{"formula": "ordered Sn0.5Ge0.5C", "sg": "Cm", "case": "+1% equibiaxial strain in (001)", "xc": "r2SCAN", "calculated minimum vertical band gap [eV]": 2.046}
{"formula": "PtHfS4", "sg": "P2/m", "xc": "r²SCAN+rVV10", "volume [Å^3/atom]": 20.6}